Calculated properties

HISS gives a near-interface O vacancy with N incorporated in an amorphous Al2O3/bixbyite In2O3(001) stack (1.2 Å into the a-Al2O3 from interface 1) (remark: one site in one model; shallow levels aren't counted) a stable charge with the Fermi level at the VBM of bixbyite In2O3 of 3 e and a stable charge with the Fermi level at the CBM of bixbyite In2O3 of -1 e.
scalar-relativistic Hartree-Fock gives an isolated pair of neutral Cl and Sr atoms (lowest electronic state found, classical scattering by the repulsive part of the potential, by centre-of-mass energy) (remark: not checked against measurements) a momentum-transfer cross section (at 100 eV) of 4.39 Å², a momentum-transfer cross section (at 300 eV) of 2.51 Å², a momentum-transfer cross section (at 1000 eV) of 1.18 Å² and a momentum-transfer cross section (at 3000 eV) of 0.563 Å².